First-principles data

Mg15Co (space group P-6m2), Li substituting for Mg (site 5 of 5), 1 in 45 by r2SCAN (remark: doubtful) => net spin moment of the cell 5.436 μB
MgZrTa2O8 (space group P2), F substituting for O (site 2 of 4), 1 in 16 by PBEsol => net spin moment of the cell 1 μB
Zn3Cd2MgTe6 (space group Pmm2), neutral zinc-site vacancy (site 2 of 3), supercell of 24 atoms by r2SCAN (remark: doubtful) => net spin moment of the cell 0.278 μB, largest spin moment on one atom 0.073 μB
potassium ferrite (space group I-42d), lead at the iron position, substitution level 1/8 by OFR2 => net spin moment of the cell 4 μB, largest spin moment on one atom 3.553 μB
6H-silicon carbide, niobium at the silicon position (site 2 of 3), substitution level 1/24 by r2SCAN => net spin moment of the cell 0.946 μB, largest spin moment on one atom 0.422 μB
Mg2GeSiO6 (space group P21/c), neutral silicon-site vacancy, supercell of 40 atoms by LMBJ => net spin moment of the cell 4 μB, largest spin moment on one atom 0.765 μB
GaMn2Mo (space group P4/mmm), tungsten at the molybdenum position, 25% W substitution by optB88-vdW (remark: doubtful) => net spin moment of the cell 2.049 μB
BaMn2As2O (space group P4/mmm), neutral As vacancy, 24-atom cell by HSE03 => net spin moment of the cell 0.000 μB, largest spin moment on one atom 3.958 μB
alpha-V2O5 (space group Pmmn), As substituting for O (2-fold site), 1 in 20 by PBEsol => net spin moment of the cell 5 μB, largest spin moment on one atom 0.991 μB
Sn3HfS6Se2 (space group C2/m), phosphorus at the sulfur position (next to 3 Sn), substitution level 1/12 by r2SCAN => net spin moment of the cell 1 μB, largest spin moment on one atom 0.433 μB
La3NPSb (space group P21/m), cerium at the lanthanum position (16-fold site), substitution level 1/12 by PBEsol (remark: doubtful) => net spin moment of the cell 0.320 μB, largest spin moment on one atom 0.101 μB
SnV3O8 (space group P2), bismuth at the vanadium position (site 2 of 3), substitution level 1/6 by HSEsol => net spin moment of the cell 4 μB, largest spin moment on one atom 1.777 μB